Crystal  Symmetry  System  Theory  Result
tin monoselenide  No. 40  -  HSE06 hybrid DFT  total magnetic moment per atom 0.00 μ_B/atom
palladium zinc sulfide (Pd5ZnS)  No. 123  -  r2SCAN meta-GGA  mean atomic volume 14.9 Å^3/atom
scandium indium molybdenum oxide (ScInMoO6)  No. 60  -  r2SCANh  calculated bandgap 3.14 eV
zincblende germanium carbide  -  -  r2SCAN meta-GGA  modulus of rigidity 162 GPa; elastic modulus (E) 378 GPa
BaB4O7  Pnma  -  r2SCAN meta-GGA  calculated bandgap 7.20 eV
TlBiO2  P4mm  -  HSE06 with spin-orbit coupling  CBM spin splitting (HSE06) 23 meV; HSE06+SOC band gap 1.98 eV; HSE06 spin splitting at the valence band maximum 24 meV; CBM k-linear spin-splitting strength (HSE06+SOC) 0.56 eV Å; difference between the minimum direct gap and the fundamental gap (HSE06+SOC) 0.47 eV; valley splitting at the valence band maximum (HSE06) 24 meV
IrGeP  Pmn21  -  r2SCAN meta-GGA  ΔH_f -0.54 eV/atom
LiGa2 intermetallic  No. 74  (011)-oriented surface  r2SCAN meta-GGA  surface energy σ 0.65 J m-2